First-principles data

PET-OMAD-S (machine-learned potential) gives zincblende ZnS ((001)-plane biaxial strain: +1%) a total energy per atom referenced to zero strain of 1.037 meV per atom and an average in-plane stress (tensile positive) of 0.871 GPa.
GGA-PBE gives orthorhombic AsVO4 (#63) (remark: doubtful) a highest spin moment of any atom of 1.826 Bohr magnetons.